Computed values

With DFT (PBEsol), we obtain for layered hexagonal (held flat) GaN with Lu on 41.7% of the cation sites (stress-free, one quasi-random Ga28Lu20N48 cell) (remark: not checked against measurements) an energy relative to the wurtzite phase of 161.2 meV per formula unit.
Calculations on an O atom (bonded to 2 Ga and 1 Zn; 3.18 Å from the defect) at an O vacancy holding one H (charge +1; as H on metal; the missing O was bonded to 3 Ga; nearest metals Ga at 1.7 Å, Ga at 2.0 Å, Ga at 2.7 Å, Zn at 3.2 Å and Zn at 3.2 Å) in amorphous ternary oxide containing gallium and zinc in a mole ratio of 1 to 1 with HSE06 on r2SCAN geometries (remark: such values missed their lab check; a learned potential made the glass) yield a quadrupole coupling C_Q of ¹⁷O of 4.94 MHz.
With DFT (LDA), we obtain for the Ruddlesden-Popper phase Sr2TiO4 ((001) film at -3% biaxial strain, space group Cmce, the ideal Ruddlesden-Popper cell's axes a ≤ b) (remark: the same calculation in PBEsol on the r2SCAN+rVV10 structure missed its lab check) an optical permittivity along a of 5.24, an optical permittivity along b of 5.24 and an optical permittivity along c of 4.78.
Calculations on the cleavage of the Al–CH3CH(CH2)CH3 bond in Al(CH3CH(CH2)CH3)(acac)* to form Al(acac)* and CH3CH(CH2)CH3* on Al/Rh-terminated RhAl(110) (acac: acetylacetonate) with rev-vdW-DF2 yield a Al-C distance in the transition state (breaking bond) of 3.41 Å, a magnitude of the transition state's imaginary frequency (rigid slab) of 13 cm-1, a net Bader charge on the adsorbate in the transition state of 0.67 e and a zero-point correction to the forward barrier of -0.01 eV.
Calculations on the aqueous cleavage of the Si-O bond of Si(CH3)-O at a corner of the cage Si4O6, whose other corners bear H (a cluster model of a low-k organosilicate) by F⁻ (associative pathway, 3 additional explicit waters, etchant concentration 1 mol/L) with ωB97M-V/C-PCM//B3LYP-D4 (remark: this method missed its lab check; the change with temperature is unreliable) yield a log10 of the Eyring rate per bond in s⁻¹ (80 °C, 1 mol/L of etchant) of 4.3.
With DFT (PBEsol), we obtain for the band of the O-H stretch of weakly hydrogen-bonded OH bonded to Si (the lower in wavenumber of 2 such; one mode per cell) at the reacting site after the step Hf-O-H* + ZrCl4 → Hf-O-ZrCl3* + HCl (earlier: HfCl4 binds at O-H and loses Cl as HCl, then H2O replaces the grafted group's Cl with OH, releasing HCl (three times)) on Q³ α-cristobalite SiO2(101) surface (4.9 SiOH nm⁻²) (computational cell 1.6 nm² in area) (remark: such values missed their lab check in r2SCAN+rVV10; the product may have lower forms) a harmonic wavenumber of 3391 cm-1.
Calculations on anatase TiO2:Sc (2 Sc replacing Ti, 1 O vacancy, 12-formula-unit cell) (lowest-energy config. found, stress σ = 0, s.g. P1, ideal anatase axes a ≤ b) with DFT (LDA) (remark: not checked against measurements) yield a lattice constant a of 3.734 Å, a lattice constant b of 3.820 Å, a lattice constant c of 9.721 Å, a volume per formula unit of 34.66 Å³ and a largest deviation of a cell angle from 90° of 0.7 degrees.
With r2SCAN ΔSCF on r2SCAN+rVV10 geometries, we obtain for a surface Mo atom (bonded to 10 Mo, and to 2 C of the adsorbate; level with the adsorbate-free surface's top heavy atom) beside intact adsorbed hexafluorobutadiene on pristine Mo(110) (surface coverage 0.89 nm⁻²) (remark: its lab check passed, but had no case like this; at best metastable, as a reacted form is lower) a core-level Mo 3d5/2 binding energy (from the Fermi level, calibrated to one measured line) of 227.56 eV, a core-level Mo 3d5/2 binding-energy shift (relative to the substrate's own line) of -0.33 eV, an initial-state part of the Mo 3d5/2 shift (relative to the substrate's own line) of -0.33 eV and a final-state (screening) part of the Mo 3d5/2 shift (relative to the substrate's own line) of 0.00 eV.
With rev-vdW-DF2, we obtain for SiCl3N(C(CH3)(NCH(CH3)2))(CH(CH3)2) on the silicon-terminated face of (111)-oriented CoSi2 (remark: this method missed its lab check; a lower, chelated state may have been missed) an adsorption energy (negative if bound) of -0.35 eV and a formation energy (against CH4(g), NH3(g), SiH4(g), HCl(g) and H2(g)) of 3.37 eV.
With RPBE//rev-vdW-DF2, we obtain for CH2N on W(110) (remark: the same calculation in rev-vdW-DF2 missed its lab check) a formation energy (against CH4(g), NH3(g) and H2(g)) of 0.49 eV.
With rev-vdW-DF2, we obtain for the reaction Al(C2H5)(Cp)* → Al(C2H5)* + (Cp)* on Al-terminated θ-CuAl2(001) (remark: this method missed its lab check; a bond is so stretched that an adsorbate may be little more than its pieces; the saddle has no imaginary mode on a rigid slab) an activation barrier from the adsorbed reactant of 0.03 eV.
With ωB97M-V//ωB97X-D3(BJ), we obtain for electron ionization of gaseous Si(CF3)F with neutral loss of SiF to leave CF3⁺ and 2 free electrons (remark: not checked against measurements) a thermochemical threshold energy at 0 K of 12.04 eV.
With r2SCAN+rVV10, we obtain for a gain peak (mostly the N-H stretch of hydrogen-bonded NH bonded to two Si; the lower in wavenumber of 2 such) in the infrared difference spectrum (after less before, reacting groups only, field normal to the surface, 20 cm-1 line width) of the step N-H* + SiMe2(NMe2)2 → N-SiMe2(NMe2)* + HNMe2 on β-Si3N4(0001) (NH2: 6.0 nm⁻², NH: 6.0 nm⁻²) (computational cell 1.5 nm² in area) (remark: such values missed their lab check in r2SCAN+rVV10; the product may have lower forms) a harmonic wavenumber of 3320 cm-1.
Calculations on gaseous CF2Cl (name: chlorodifluoromethyl radical) with ωB97M-V//ωB97X-D3(BJ) yield a Cl 3p share of the extra electron's orbital in the relaxed anion of 31 %, a C 2p share of the extra electron's orbital in the relaxed anion of 28 %, a C 2s share of the extra electron's orbital in the relaxed anion of 23 %, a F 2p share of the extra electron's orbital in the relaxed anion of 14 % and a root-mean-square radius of the extra electron's orbital in the relaxed anion of 1.7 Å.
With r2SCAN+rVV10, we obtain for a free-standing (011) film of 8 cation layers cut from antipolar orthorhombic (Pbca) ZrO2 (indexed on a 10.1 × 5.3 × 5.1 Å cell, with 3 H2O taken up on each face per 74 Å² cell) (remark: not checked against measurements; sensitive to the arrangement of H) an effective coordination number in cation layer 1 (counted from the face with the higher vacuum level) of 5.7, an effective coordination number in cation layer 2 (counted from the face with the higher vacuum level) of 6.9, an effective coordination number in cation layer 3 (counted from the face with the higher vacuum level) of 6.8, an effective coordination number in cation layer 4 (counted from the face with the higher vacuum level) of 6.8, an effective coordination number in cation layer 5 (counted from the face with the higher vacuum level) of 6.8 and an effective coordination number in cation layer 6 (counted from the face with the higher vacuum level) of 6.8.
Calculations on H2 adsorbed on a full inhibitor layer of aniline (bound by aniline + OH* → C6H6N* + H2O; 4.2 per nm²) on a-HfO2 (6.7 OH/nm²) (1.19 nm² of surface per supercell) with r2SCAN+rVV10 (remark: one patch of a glass that a learned potential made) yield a shortest distance from the molecule's H to the surface's Hf of 2.86 Å and a net Bader charge of the adsorbed molecule of -0.02 e.
With hybrid DFT (HSE06), we obtain for barium-doped tetragonal Hf0.75Zr0.25O2 (space group P42/nmc) with Ba on 3.12% of its cation sites and compensating vacancies on 1.56% of its O sites (fully relaxed, single Hf23Zr8BaO63 SQS) (remark: the same calculation in r2SCAN+rVV10 missed its lab check; the tetragonal cell is distorted, and is tetragonal only on average) a mean static permittivity (at fixed strain) of 36.1, a lowest principal static permittivity (at fixed strain) of 29.1, a middle principal static permittivity (at fixed strain) of 32.0 and a highest principal static permittivity (at fixed strain) of 47.1.
With HSE06 on r2SCAN geometries, we obtain for an O atom (bonded to 1 In and 2 Ga at 1.80 to 2.38 Å) in amorphous InGaZnO4 quenched at 270 K/ps (undefected host, quenched structure no. 1) (remark: such values missed their lab check; a learned potential made the glass) a quadrupole coupling C_Q of ¹⁷O of 4.79 MHz.
Calculations on the gas-phase conversion of MoO2Br2 to MoO2BrI via protonolysis by HI with release of HBr with ωB97X-D3(BJ) yield a Mo-Br distance (reacting bond in the first reactant) of 2.38 Å, a Mo-Br Mayer bond order (reacting bond in the first reactant) of 1.03, a Hirshfeld charge on the Mo in the first reactant of 0.83 e, a H-I distance (reacting bond in the second reactant) of 1.61 Å and a H-I Mayer bond order (reacting bond in the second reactant) of 0.99.
With LAK on r2SCAN geometries, we obtain for a Ga atom (bonded to 4 O; 3.90 Å from the defect) at interstitial H (charge -1; as H on metal; nearest metals Zn at 1.6 Å, Zn at 1.7 Å, In at 2.6 Å, Ga at 2.9 Å and Zn at 3.2 Å) in amorphous indium gallium zinc oxide with an atomic ratio of In:Ga:Zn = 2:1:1 (remark: such values missed their lab check; a learned potential made the glass; usually not the lowest form at this charge; includes a lasting rearrangement of the glass) a quadrupole coupling C_Q of ⁷¹Ga of -8.6 MHz.
With ωB97M-V/C-PCM//B3LYP-D4, we obtain for the aqueous cleavage of the Si-Si bond of Si(OSiH3)(SiH3)(OH)-SiH3 (a cluster model of silicon with oxygen) by HF (associative pathway, 3 additional explicit waters, etchant concentration 1 mol/L) (remark: this method missed its lab check) a Gibbs energy barrier at 25 °C (largest rise from the reactants or any minimum reached first) of 84.2 kJ/mol and a log10 of the Eyring rate per bond in s⁻¹ (25 °C, 1 mol/L of etchant) of -2.0.
Calculations on the vapor-phase ligand metathesis of SiH2Cl2 with AlCl3 giving SiHCl3 and AlHCl2 with ωB97X-D3(BJ) yield a Si-Cl distance (new bond in the first product) of 2.03 Å, a Si-Cl Mayer bond order (new bond in the first product) of 1.22, a Hirshfeld charge on the Si in the first product of 0.35 e, a Al-H distance (new bond in the second product) of 1.56 Å, a Al-H Mayer bond order (new bond in the second product) of 0.96 and a Hirshfeld charge on the Al in the second product of 0.54 e.
Calculations on a hydroxyl's O at an O vacancy holding two H (charge +2) in amorphous indium gallium zinc oxide with an atomic ratio of In:Ga:Zn = 5:1:6 with HSE06 ΔSCF on r2SCAN geometries (remark: a learned potential made the glass; some sites include a lasting rearrangement of the glass) yield a scatter (1σ) of the core-level O 1s binding-energy shift (over 4 sites) of 0.37 eV.
With ωB97X-D3(BJ), we obtain for gaseous [(InF3)2]⁺ (doublet, rearranged, cation of: indium trifluoride dimer) a In-In distance of 2.927 Å and a shortest In-F distance of 1.873 Å.
With hybrid DFT (HSE06), we obtain for a Ru atom occupying an In lattice site in zinc-blende InP an emission width at 300 K (hole capture at charge 0) of 0.27 eV.
Calculations on (111) cleavage through a layer of substitutional P on Si sites in Si (No. 227) (P coverage 1.95 atoms nm⁻² or 1 per 4 primitive 1×1 cells, no net cell charge, cleavage through a 2.36 Å interlayer gap) with DFT (r2SCAN) yield a traction (at a rigid opening of 0.25 Å) of 16.3 GPa, a traction (at a rigid opening of 0.45 Å) of 19.3 GPa, a traction (at a rigid opening of 0.65 Å) of 18.4 GPa, a traction (at a rigid opening of 0.9 Å) of 16.3 GPa, a traction (at a rigid opening of 1.4 Å) of 11.6 GPa and a traction (at a rigid opening of 2.2 Å) of 2.28 GPa.
With r2SCAN+rVV10, we obtain for the reaction CH3* + H* → CH4(g) (recombinative desorption) at an atom of a step's edge and the lower terrace's nearest (Si-CH3 and C-H) on otherwise H-terminated 4H-SiC(000-1) with bilayer steps (slab model with a 2.62 nm² lateral cell) a zero-point correction to the activation barrier of -0.13 eV.
Calculations on aqueous [Mn(CH2N5)(H2O)5]⁺ (octahedral, sextet, ligand bound by 1 ring N; ligand, in any protonation state: 5-aminotetrazolate) with B3LYP-D4/C-PCM with no outer waters yield a bond length from Mn to the ligand's ring N of 2.192 Å, a shortest bond length from Mn to water of 2.195 Å and a longest bond length from Mn to water of 2.257 Å.
With ωB97X-D3(BJ), we obtain for the TS of the protolysis RhH(CO)4(g) + HI(g) → RhI(CO)4(g) + H2(g) (via the spin-singlet route) a Rh-H distance (breaking bond) of 1.83 Å, a Rh-H Mayer bond order (breaking bond) of 0.41, a H-I distance (breaking bond) of 2.16 Å, a H-I Mayer bond order (breaking bond) of 0.29, a Rh-I distance (forming bond) of 3.79 Å and a Rh-I Mayer bond order (forming bond) of 0.14.
Calculations on HfCl4 adsorbed on wurtzite CoO(0001) with 5.7 bridging OH per nm² (a model of cobalt's native oxide) (1.40 nm² cell, gas at 10 Pa) with transition-state theory on r2SCAN+rVV10 (remark: not checked against measurements; includes a rearrangement of the surface) yield a log10 of the equilibrium fractional coverage by the intact molecule, ignoring reactions (250 °C) of 0.0.
Calculations on Hf0.5Zr0.5O2 in the polar orthorhombic Pca2_1 structure with La replacing 3.12% and Ga replacing 3.12% of the cations, charge-balanced by vacancies on 1.56% of the O sites (fully relaxed, single Hf15Zr15LaGaO63 SQS) with hybrid DFT (HSE06) yield a mean static permittivity (at fixed strain) of 23.2, a static permittivity along the long axis a (at fixed strain) of 20.9, a static permittivity along b (at fixed strain) of 24.0 and a static permittivity along the polar axis c (at fixed strain) of 24.7.
With PBEsol + non-self-consistent spin-orbit coupling on rescaled r2SCAN geometries, we obtain for an unsupported 0.4-nm-thick nanosheet with (110) faces, made of Rh (No. 225) (3 ML thick) (remark: functionals differ widely on its moments; run without spin, though it may be magnetic) a density of states at the Fermi level of 2.28 states/(eV atom).